According to ωB97X-D3(BJ), the transition state for the gas-phase protolysis reaction SiCl(CH3)3 + N2H4 → SiCl(CH3)2(NHNH2) + CH4 (via the spin-singlet route) has an imaginary frequency ν‡ (absolute value) of 1256 cm^-1, a Si–H bond length (additional bond between the reactants) of 1.80 angstrom, a Si-H Mayer bond order (extra bond between the reactants) of 0.18 and an overall charge on the first reactant's atoms by Hirshfeld (stockholder) partitioning of -0.03 e. At the ωB97X-D3(BJ) level, the transition state of the gas-phase silylation Mo(N(CH3)2)4 + SiH4 → Mo(N(CH3)2)3(SiH3) + HN(CH3)2 (along the triplet reaction coordinate) shows an imaginary frequency ν‡ (absolute value) of 1315 cm^-1, a Mo–H bond length (additional bond between the reactants) of 2.01 angstrom, a Mo-H Mayer bond order (extra bond between the reactants) of 0.21, an overall charge on the first reactant's atoms by Hirshfeld (stockholder) partitioning of 0.15 e and a spin density summed over the first reactant's atoms of 1.96. According to ωB97X-V, the transition state of the gas-phase reaction MoOF4 + Si(OH)3(Si(OH)3) → MoO(Si(OH)3)F3 + SiF(OH)3 (singlet path; second reactant: a molecular model of an oxygen vacancy, which is an Si-Si bond; surface modeled: silica) (remark: another of the model's groups binds in the highest saddle, which may lie too low) has an imaginary frequency ν‡ (absolute value) of 136 cm^-1, a Mo–O bond length (additional bond between the reactants) of 2.11 angstrom, a Mo-O Mayer bond order (extra bond between the reactants) of 0.47, a Mo–Si bond length (additional bond between the reactants) of 3.45 angstrom, a Mo-Si Mayer bond order (extra bond between the reactants) of 0.13 and an overall charge on the first reactant's atoms by Hirshfeld (stockholder) partitioning of 0.05 e. According to ωB97X-D3(BJ), the transition state of the gas-phase reaction Ru(tmm)(CO)2 + Si(OH)3(Si(OH)3) → Ru(Si(OH)3)2(tmm)(CO)2 (singlet path; second reactant: a molecular model of an oxygen vacancy, which is an Si-Si bond; surface modeled: silica; tmm: trimethylenemethane) has an imaginary frequency ν‡ (absolute value) of 55 cm^-1 and an overall charge on the first reactant's atoms by Hirshfeld (stockholder) partitioning of 0.07 e. At the ωB97X-D3(BJ) level, TS(Ru(C6H6) + NH3 → RuH(C6H6)(NH2), gas-phase oxidative addition) (along the triplet reaction coordinate) shows an imaginary frequency ν‡ (absolute value) of 1200 cm^-1, an overall charge on the first reactant's atoms by Hirshfeld (stockholder) partitioning of 0.08 e and a spin density summed over the first reactant's atoms of 1.58. According to ωB97X-V, the transition state of the gas-phase protolysis MoF6 + HCOOH → Mo(HCOO)F5 + HF (singlet path) has an imaginary frequency ν‡ (absolute value) of 80 cm^-1 and an overall charge on the first reactant's atoms by Hirshfeld (stockholder) partitioning of -0.05 e. According to ωB97X-D3(BJ), the transition state of the gas-phase protolysis MoO2Cl2 + (CH3)2NNH2 → MoO2(CH3N(CH3)NH)Cl + HCl (via the spin-singlet route) has an imaginary frequency ν‡ (absolute value) of 490 cm^-1 and an overall charge on the first reactant's atoms by Hirshfeld (stockholder) partitioning of -0.38 e. According to ωB97X-D3(BJ), the transition state of the gas-phase abstraction IrCl3 + SiH3 → IrCl2 + SiH3Cl (quartet path) has an imaginary frequency ν‡ (absolute value) of 163 cm^-1, an Ir–Si bond length (additional bond between the reactants) of 2.56 angstrom, an Ir-Si Mayer bond order (extra bond between the reactants) of 0.53, an overall charge on the first reactant's atoms by Hirshfeld (stockholder) partitioning of -0.08 e and a spin density summed over the first reactant's atoms of 3.01. According to ωB97X-D3(BJ), the transition state of the gas-phase reaction Ru(cymene) + Si(OH)4 → RuH(OSi(OH)3)(cymene) (singlet path; second reactant: a molecular model of a silanol, in a model with no Si-H; surface modeled: silica; cymene: p-cymene) (remark: another of the model's groups binds in the highest saddle, which may lie too low) has an imaginary frequency ν‡ (absolute value) of 1084 cm^-1, a Ru–Si bond length (additional bond between the reactants) of 2.68 angstrom, a Ru-Si Mayer bond order (extra bond between the reactants) of 0.12, a Ru–O bond length (additional bond between the reactants) of 2.27 angstrom, a Ru-O Mayer bond order (extra bond between the reactants) of 0.26 and an overall charge on the first reactant's atoms by Hirshfeld (stockholder) partitioning of 0.12 e. At the ωB97X-D3(BJ) level, the TS for the abstraction SiHCl3 + SiCl3 → SiHCl2 + SiCl4 in the gas phase (via the spin-doublet route) shows an imaginary frequency ν‡ (absolute value) of 432 cm^-1, a length of the additional Si–Si bond between the two reactants of 4.65 angstrom, a Mayer bond order for the extra Si-Si bond linking the two reactants of 0.13, an overall charge on the first reactant's atoms by Hirshfeld (stockholder) partitioning of -0.02 e and a spin density summed over the first reactant's atoms of 0.57. At the ωB97X-D3(BJ) level, the transition state for the gas-phase ligand-exchange reaction MoF6 + BCl3 → MoClF5 + BCl2F (step 2 of 2 on the singlet surface) shows an imaginary frequency ν‡ (absolute value) of 144 cm^-1 and an overall charge on the first reactant's atoms by Hirshfeld (stockholder) partitioning of 0.10 e. According to ωB97X-D3(BJ), the transition state of the gas-phase protolysis Ir(acac)(CO)2 + HN(CH3)2 → Ir(N(CH3)2)(CO)2 + Hacac (singlet path; Hacac: acetylacetone (enol), acac: acetylacetonate) has an imaginary frequency ν‡ (absolute value) of 97 cm^-1, an Ir–H bond length (additional bond between the reactants) of 2.18 angstrom, an Ir-H Mayer bond order (extra bond between the reactants) of 0.20 and an overall charge on the first reactant's atoms by Hirshfeld (stockholder) partitioning of 0.11 e.